compound; system; functional; remark; log10(R_W(110)/R_SiO2) for uptake at 150 °C; log10(R_W(110)/R_SiO2) for uptake at 250 °C; log10(R_W(110)/R_SiO2) for uptake at 350 °C
pristine W(110) compared to a-SiO2 with a surface OH density of 4.1 per nm²; "initial uptake of HfCl4 after the inhibitor trimethoxy(phenyl)silane (100 Pa; a layer with a one-molecule gap in each cell wherever it stays), precursor supplied at 10 Pa"; transition-state theory on rev-vdW-DF2//r²SCAN+rVV10 (no better than guessing on published processes); "this method missed its lab check on sticking probabilities; first steps on ideal surfaces, not a film's selectivity; one patch of a glass that a learned potential made; the slab has a lower form; this approach missed its lab check on selectivity; uptake on W(110) may be too high"; 0.1; 0.4; 1.0